First-principles data

Crystal & Case & Method & ε(+1/0) − E$_{VBM}$ at ΔV/V = -1.5% (hydrostatic) [eV] & ε(+1/0) − E$_{VBM}$ at ΔV/V = +1.5% (hydrostatic) [eV] & E$_{v}$-referenced +1/0 charge-state transition energy at -2% biaxial strain in the (001) plane, most favourable orientation [eV] & E$_{v}$-referenced +1/0 charge-state transition energy at +2% biaxial strain in the (001) plane, most favourable orientation [eV] & Fermi level above E$_{V}$ at which the stable charge state changes between +1 and 0, for the lowest-energy defect orientation at -1% strain under uniaxial stress along [110] [eV] & Fermi level above E$_{V}$ at which the stable charge state changes between +1 and 0, for the lowest-energy defect orientation at +1% strain under uniaxial stress along [110] [eV] \\
\hline
diamond cubic Si & $\mathrm{As_{Si}}$–$\mathrm{Se_{Si}}$, minimum-energy configuration at every charge state & DFT-HSE06 & 0.976 & 0.996 & 0.832 & 0.785 & 0.912 & 0.963 \\